DFT results

Compound  Case  Theory  Remark  Surface distortion energy [eV]  Adsorbate distortion energy [eV]  Interaction energy between the deformed adsorbate and the deformed surface [eV]  Nonlocal correlation contribution to the adsorption energy (dispersion) [eV]  Change in zero-point energy upon adsorption [eV]  top harmonic vibrational wavenumber of the adsorbate [cm^-1]
HCOOH on a fluorinated rutile TiO2(110) slab with 5.2 terminal and 5.2 bridging F per square nanometre  adsorbed without dissociation, 0.87/nm²  r2SCAN+rVV10  the surface is metastable, as it has a lower form  1.18  0.15  -1.75  -0.21  0.06  3150
NH2 adsorbed on GaN(0001), with three Cl for every four top Ga atoms  coverage 0.95 per nm², intact  r2SCAN+rVV10  distant slab atoms move, so it may depend on the cell's size; the slab has an unscreened polarization field  0.82  0.09  -2.52  -0.14  0.18  3543